Calculated properties

Within r²SCAN+rVV10 with HSE06 band edges, the MgO(100)/SrS2(100) heterojunction, coincidence cell 4 is found to have a ΔEv (MgO relative to SrS2) of -1.77 eV and a ΔEc (MgO relative to SrS2) of 2.55 eV.
Within r²SCAN+rVV10 with HSE06 band edges, the BaHfN2(001)/BeTe(110) heterojunction is found to have a ΔEv (BaHfN2 relative to BeTe) of 1.61 eV and a ΔEc (BaHfN2 relative to BeTe) of 1.37 eV.
the trigonal GeO2(10-10)/Si2N2O(010) heterojunction, coincidence cell 2 was studied in r²SCAN+rVV10 with HSE06 band edges, where its ΔEv (GeO2 relative to Si2N2O) equals -1.77 eV and its ΔEc (GeO2 relative to Si2N2O) equals -2.98 eV.
I4/mmm Ca2ZnN2(001) on P4/ncc Sr3SiO5(100) was studied in r²SCAN+rVV10 with HSE06 band edges, where its ΔEv (Ca2ZnN2 relative to Sr3SiO5) equals 2.18 eV and its ΔEc (Ca2ZnN2 relative to Sr3SiO5) equals -1.83 eV.
the Ge(110)/Gd2Ti2O7(110) heterojunction was studied in r²SCAN+rVV10 with HSE06 band edges (remark: 4f levels left out), where its ΔEv (Ge relative to Gd2Ti2O7) equals 3.63 eV and its ΔEc (Ge relative to Gd2Ti2O7) equals -0.188 eV.
Within r²SCAN+rVV10 with HSE06 band edges, the HfS2(0001)/SbI3(0001) heterojunction is found to have a ΔEv (HfS2 relative to SbI3) of -0.640 eV and a ΔEc (HfS2 relative to SbI3) of -0.983 eV.
the SrTe(100)/BaZrO3(100) heterojunction was studied in r²SCAN+rVV10 with HSE06 band edges, where its ΔEv (SrTe relative to BaZrO3) equals 2.84 eV and its ΔEc (SrTe relative to BaZrO3) equals 0.355 eV.
the CaO2H2(0001)/CaCO3(21-34) heterojunction was studied in r²SCAN+rVV10 with HSE06 band edges, where its ΔEv (CaO2H2 relative to CaCO3) equals 0.143 eV and its ΔEc (CaO2H2 relative to CaCO3) equals -0.847 eV.
the SrH2(011)/Ba4Ta2O9(10-10) heterojunction was studied in r²SCAN+rVV10 with HSE06 band edges, where its ΔEv (SrH2 relative to Ba4Ta2O9) equals 0.879 eV and its ΔEc (SrH2 relative to Ba4Ta2O9) equals -0.511 eV.
Within r²SCAN+rVV10 with HSE06 band edges, the MgGeN2(010)/Ta3N5(110) heterojunction is found to have a ΔEv (MgGeN2 relative to Ta3N5) of -0.575 eV and a ΔEc (MgGeN2 relative to Ta3N5) of 1.36 eV.
the PbSe(100)/PbS(100) heterojunction was studied in r²SCAN+rVV10 with HSE06 band edges, where its ΔEv (PbSe relative to PbS) equals 0.00569 eV and its ΔEc (PbSe relative to PbS) equals -0.127 eV.
Within r²SCAN+rVV10 with HSE06 band edges, the MgCl2(0001)/B6As(10-11) heterojunction, coincidence cell 3 is found to have a ΔEv (MgCl2 relative to B6As) of -1.83 eV and a ΔEc (MgCl2 relative to B6As) of 1.79 eV.
the BaS(100)/SnTe(100) heterojunction was studied in r²SCAN+rVV10 with HSE06 band edges, where its ΔEv (BaS relative to SnTe) equals -2.42 eV and its ΔEc (BaS relative to SnTe) equals 0.391 eV.
the PbF2(110)/ZnSnAs2(110) heterojunction was studied in r²SCAN+rVV10 with HSE06 band edges, where its ΔEv (PbF2 relative to ZnSnAs2) equals -3.19 eV and its ΔEc (PbF2 relative to ZnSnAs2) equals 1.59 eV.
Within r²SCAN+rVV10 with HSE06 band edges, the LiCl(100)/LaN(100) heterojunction is found to have a ΔEv (LiCl relative to LaN) of -3.21 eV and a ΔEc (LiCl relative to LaN) of 4.04 eV.
Measurements on the interface of AlN with GaN find a valence band offset of 0.7 eV (in size, (0001) face). Measurements on the interface of GaN with AlN find a conduction band offset of 2 eV (AlN's edge is the higher, ECR MBE film, in situ XPS). P63mc AlN(0001)A on F-43m GaN(111)B, fit 3 was studied in r²SCAN+rVV10 with HSE06 band edges, where its ΔEv (AlN relative to GaN) equals -0.451 eV and its ΔEc (AlN relative to GaN) equals 2.19 eV.
Within r²SCAN+rVV10 with HSE06 band edges, the MgI2(0001)/Bi2S3(100) heterojunction is found to have a ΔEv (MgI2 relative to Bi2S3) of -0.671 eV and a ΔEc (MgI2 relative to Bi2S3) of 1.84 eV.
Within r²SCAN+rVV10 with HSE06 band edges, Fm-3m KF(100) on Fm-3m MgO(100) is found to have a ΔEv (KF relative to MgO) of -2.85 eV and a ΔEc (KF relative to MgO) of -1.14 eV.
Pm-3m BaZrO3(110) on Fd-3m ZnCr2O4(110), fit 2 was studied in r²SCAN+rVV10 with HSE06 band edges, where its ΔEv (BaZrO3 relative to ZnCr2O4) equals -1.24 eV and its ΔEc (BaZrO3 relative to ZnCr2O4) equals -0.822 eV.
Within r²SCAN+rVV10 with HSE06 band edges, the CaCN2(01-12)/InGaZnO4(11-20) heterojunction is found to have a ΔEv (CaCN2 relative to InGaZnO4) of 1.15 eV and a ΔEc (CaCN2 relative to InGaZnO4) of 3.02 eV.
Fm-3m SrF2(110) on R-3m Ba3V2O8(01-12) was studied in r²SCAN+rVV10 with HSE06 band edges, where its ΔEv (SrF2 relative to Ba3V2O8) equals -2.38 eV and its ΔEc (SrF2 relative to Ba3V2O8) equals 1.35 eV.
the cubic ZnS(110)/Sb2S3(101) heterojunction, coincidence cell 2 was studied in r²SCAN+rVV10 with HSE06 band edges, where its ΔEv (ZnS relative to Sb2S3) equals 0.0960 eV and its ΔEc (ZnS relative to Sb2S3) equals 1.72 eV.
Within r²SCAN+rVV10 with HSE06 band edges, R3m Ga3PO7(11-20) on F-43m SiC(100) is found to have a ΔEv (Ga3PO7 relative to SiC) of -2.67 eV and a ΔEc (Ga3PO7 relative to SiC) of 0.575 eV.
the KCl(100)/SrS2(001) heterojunction was studied in r²SCAN+rVV10 with HSE06 band edges, where its ΔEv (KCl relative to SrS2) equals -0.976 eV and its ΔEc (KCl relative to SrS2) equals 3.24 eV.